Relaxed structures from a DFT study of the reaction TiBr4* → TiBr3* + Br* on Al-terminated Al3Ti(110) precovered with 17.1 H per nm²

They can include metastable forms and reference structures, such as a clean host or a free molecule. Learned potentials proposed many of the starting structures, and made any amorphous part.

A slab (Al66H24Ti18), relaxed in rev-vdW-DF2 with the first 48 atoms held:
108
Lattice="10.842 0 0 -2.7105 12.9145 0 0 0 27.5" pbc="T T F"
Al 1.355 2.152 6
Al 4.066 2.152 6
Al 6.776 2.152 6
Al 9.487 2.152 6
Al -1.355 6.457 6
Al 1.355 6.457 6
Al 4.066 6.457 6
Al 6.776 6.457 6
Al -1.355 10.762 6
Al 1.355 10.762 6
Al 4.066 10.762 6
Al 6.776 10.762 6
Al 0 0 7.355
Ti 2.711 0 7.355
Al 5.421 0 7.355
Ti 8.132 0 7.355
Ti 0 4.305 7.355
Al 2.71 4.305 7.355
Ti 5.421 4.305 7.355
Al 8.132 4.305 7.355
Al 0 8.61 7.355
Ti 2.711 8.61 7.355
Al 5.421 8.61 7.355
Ti 8.131 8.61 7.355
Al 1.355 2.152 8.71
Al 4.066 2.152 8.71
Al 6.776 2.152 8.71
Al 9.487 2.152 8.71
Al -1.355 6.457 8.71
Al 1.355 6.457 8.71
Al 4.066 6.457 8.71
Al 6.776 6.457 8.71
Al -1.355 10.762 8.71
Al 1.355 10.762 8.71
Al 4.066 10.762 8.71
Al 6.776 10.762 8.71
Ti 0 0 10.066
Al 2.711 0 10.066
Ti 5.421 0 10.066
Al 8.132 0 10.066
Al 0 4.305 10.066
Ti 2.71 4.305 10.066
Al 5.421 4.305 10.066
Ti 8.132 4.305 10.066
Ti 0 8.61 10.066
Al 2.711 8.61 10.066
Ti 5.421 8.61 10.066
Al 8.131 8.61 10.066
Al 9.481 2.139 11.415
Al 1.35 2.151 11.361
Al 4.074 2.17 11.449
Al 6.777 2.15 11.398
Al 1.374 6.427 11.444
Al 4.068 6.439 11.442
Al -1.354 6.474 11.421
Al 6.77 6.478 11.414
Al 4.009 10.711 11.397
Al 6.819 10.708 11.384
Al -1.355 10.812 11.446
Al 1.358 10.822 11.458
Al 5.417 8.592 12.639
H 5.412 11.091 12.609
Al 8.128 4.113 12.686
Al 0.026 8.765 12.653
Al 10.822 0.083 12.782
Al 2.72 4.115 12.754
Ti 5.46 4.369 12.83
Ti 2.709 8.592 12.83
Ti 8.149 8.626 12.819
Ti 2.677 0.07 12.873
Al 5.381 0.184 12.874
Ti -0.017 4.346 12.877
Ti 5.398 12.871 12.859
H 1.258 8.201 13.944
Al 1.227 2.182 13.986
H 9.377 4.662 14.018
H 6.867 4.896 13.962
H -1.23 8.438 13.962
Al 6.803 2.224 14.127
H 4.161 12.116 14.064
H 6.647 12.14 14.069
Al 9.45 2.146 14.167
Al 1.346 6.325 14.197
Al 9.467 6.527 14.182
Al 4.08 6.566 14.18
Al 6.828 6.734 14.206
Al -1.353 10.901 14.167
Al 1.325 10.915 14.171
Al 3.947 10.365 14.326
Al 6.87 10.394 14.312
H 8.094 0.814 14.427
H 2.59 1.119 14.408
Al 4.148 2.34 14.355
H 4.64 4.896 14.401
H 0.617 4.749 14.544
H -0.035 12.222 14.505
H 3.243 8.648 14.605
H 7.596 8.647 14.586
H -0.003 10.144 15.095
H 8.169 2.752 15.244
H -0.047 6.92 15.242
H 2.692 6.065 15.286
H 8.166 6.184 15.327
H 5.475 7.003 15.296
H 5.418 10.221 15.351
H 2.593 11.073 15.383
H 8.224 11.08 15.388
H 3.716 2.511 15.901
